| Compound | Space group | System | Theory | Remark | Result |
|---|---|---|---|---|---|
| Cr₂N₄NbTi | Cm | - | DFT (PBEsol) | doubtful: the cell's symmetry or starting geometry may have kept it from a lower structure | average distance from each atom to its closest neighbor 2.050 Å |
| ordered MnAl₁.₅Ga₁.₅ | P2/m | - | hybrid DFT (HSE06) | - | magnetization M 0.77 μB/atom |
| FeRu₆W | P4/mmm | - | DFT (PBEsol) | not the ground state | incompressibility 313 GPa |
| MnCo | Pm-3m | +4.5% uniaxial strain along [001] | PBEsol+DMFT | - | largest paramagnetic-state d-shell local moment at long times 3.131 Bohr magnetons; largest unscreened (instantaneous) d-shell local moment 3.390 Bohr magnetons |